Simulation summary

Within r2SCAN, Zn at the Pt position (Zn_Pt) in CoCuPtTi (Pmmm) (site fraction 1/8) is found to have a lattice parameter along the a axis of 3.515 angstrom, a cell parameter along the b axis of 3.713 angstrom, a unit-cell parameter c of 3.941 angstrom, a ⟨d_NN⟩ (dopant site, 12-fold coordination) of 2.624 angstrom and a ΔV_atom/V_atom of -0.196 %.

Within r2SCAN+rVV10, O substituting for N in Ba2RhAgN (P4/mmm) (1 in 6) is found to have a substitution energy E_sub of -2.53 eV.

Within PBEsol, CMg2Rh6(111) (Fm-3m) (thickness t = 18.1 Å) is found to have a surface energy σ of 2.12 J/m².

Within PBEsol, Ge2In3La3Ni(10-10) (P-62m) (thickness t = 12.9 Å) is found to have a work function of 2.92 eV.

Within r2SCAN, a neutral vacant Cs site (Va_Cs) in BiCsGaH (P3m1) (calculated in a cell of 36 atoms) is found to have a mean radial displacement of the defect's first coordination shell (positive outward) of -0.307 angstrom and a displacement d_max of the most displaced host atom of 0.355 angstrom.

Al5PdRh4(110) (P4/mmm) (thickness t = 6.3 Å) was studied in HSE06, where its work function equals 4.75 eV.

Within r2SCAN, Ti substituting for Fe (next to 4 Fe and 4 Ga) in D03 Fe3Ga (Fm-3m) (1 in 24) (remark: doubtful) is found to have a DOS within ~0.4 eV of E_F of 0.712 states/eV per atom, a near-E_F spin polarization of -53.38 %, a net spin magnetic moment per cell of 58.2 μ_B and a maximum local spin moment of 2.842 μ_B.

A neutral Y vacancy in YRh4Ga2Al (R-3m) (32-atom cell, from the pure elements) was studied in PBEsol, where its defect formation enthalpy ΔH_f equals 2.92 eV.

A neutral Sn vacancy in SnSb3 (Pmm2) (32-atom cell) was studied in HSE06, where its DOS within ~0.4 eV of E_F equals 0.320 states/eV per atom.

K substituting for Rb in RbPO3 (P21/c) (1 in 8) was studied in r2SCAN (remark: doubtful: the cell isn't fully relaxed), where its substitution energy E_sub equals 0.03 eV.

Ta6AuSb (P-4m2) was studied in r2SCAN, where its average volume per atom equals 18.0 Å³/atom.

PtRh5(110) (P4/mmm) (thickness t = 7.6 Å) was studied in r2SCAN, where its average nearest-neighbor distance equals 2.638 angstrom, its extent of the slab's atomic coordinates along the surface normal equals 5.710 angstrom and its separation of the closest pair of atoms equals 2.605 angstrom.

The (11-20) surface of YScCu2O4 (P-3m1) (5.0 Å film) was studied in HISS, where its calculated bandgap equals 3.69 eV.

Within PET-MAD-S 1.6 (machine-learned potential), BiGaSr4 (C2/c) is found to have an average volume per atom of 40.6 Å³/atom.

Within r2SCAN, CGa2Ru2Y (P4/mmm) is found to have a DOS within ~0.4 eV of E_F of 0.419 states/eV per atom.

Al at the Ga position (Al_Ga) (site 1 of 3) in AuGa4Ir3Sr2 (C222) (site fraction 1/12) was studied in HSE06 (remark: doubtful: it includes the strain energy of another functional's geometry), where its substitution energy E_sub equals -0.40 eV.

Within LDA, Ni2SeY2 (R-3m) is found to have a DOS within ~0.2 eV of E_F of 0.895 states/eV per atom and a maximum local spin moment of 0.000 μ_B.

Within vdW-DF-C09, Au at the vanadium position (Au_V) in tetragonal lanthanum vanadate (I4_1/amd) (site fraction 1/6) (remark: doubtful: it includes the strain energy of another functional's geometry) is found to have a substitution energy E_sub of 12.78 eV.

Within r2SCAN, Cd at the Ag position (Cd_Ag) (site 3 of 4) in Ag7Pd3 (P-1) (site fraction 1/21) is found to have a lattice parameter along the a axis of 4.079 angstrom, a cell parameter along the b axis of 5.708 angstrom, a unit-cell parameter c of 7.578 angstrom, a ⟨d_NN⟩ (dopant site, 12-fold coordination) of 2.865 angstrom and a ΔV_atom/V_atom of 0.449 %.

B at the Ge position (B_Ge) in GeO4Si (Cm) (16.7% B substitution) was studied in r2SCAN, where its net spin magnetic moment per cell equals 1 μ_B and its maximum local spin moment equals 0.394 μ_B.

Vanadium at the Zr position in La2O6SrZr (R3) (site fraction 1/4) was studied in r2SCAN+D3(BJ)-ATM, where its net spin magnetic moment per cell equals 1 μ_B and its maximum local spin moment equals 0.838 μ_B.

C4Hf3Nb (Cmmm) was studied in MS0, where its DOS within ~0.4 eV of E_F equals 0.214 states/eV per atom.

Within r2SCAN, a neutral In-on-Sb antisite (site 4 of 5) in In7P2Sb5 (Cm) (42-atom cell, from the pure elements) is found to have a defect formation enthalpy ΔH_f of 1.51 eV.

Within r2SCAN+rVV10, C2HfTi (Pmmn) is found to have a calculated bandgap of 0.00 eV.